EAM (force field) predicts that W2AuPd3 (Pmm2) (uniaxially strained by +0.8% along [001]) has a lowest optical phonon at the zone centre (negative if imaginary) of 18.95 cm⁻¹.

DFT-HSE06 predicts that FeCu2Ga4 (I4/mmm) (remark: doubtful: a missing or small moment may come from starting with too little spin, or none) has a lowest optical phonon at the zone centre (negative if imaginary) of 76.40 cm⁻¹.

DFT-HSE06 predicts that Mg2SeTe (R-3m) (uniaxially strained by +1% along [1-100]) has a lowest optical phonon at the zone centre (negative if imaginary) of 70.63 cm⁻¹.

r2SCAN+D3(BJ) predicts that CaAgSCl (R-3m) has a lowest optical phonon at the zone centre (negative if imaginary) of 54.64 cm⁻¹.

MACE-MPA-0 (machine-learned potential) gives Sr2CuAuO4 (P4/mmm) a lowest optical phonon at the zone centre (negative if imaginary) of 57.67 cm⁻¹.

DFT-r2SCAN predicts that Pb6S5Te (C2/m) has a lowest optical phonon at the zone centre (negative if imaginary) of -37.33 cm⁻¹.

DFT-PBEsol gives MoTa2W3 (Cmm2) a lowest optical phonon at the zone centre (negative if imaginary) of 61.01 cm⁻¹, an electron-phonon coupling constant λ of 0.248 and an electrons' mean free path at 300 K of 15.54 nm.

DFT-HSE06 gives Pd4Mg3Al (I4/mmm) a lowest optical phonon at the zone centre (negative if imaginary) of 96.46 cm⁻¹.